First-principles data

La2Y2Sc3AlO12 (space group P-4) by PBEsol (remark: doubtful: the cell and its end members may not have kept one structure) -> energy of mixing from LaYAl2O6 and LaYSc2O6 in the I-42m structure 9.784 meV/atom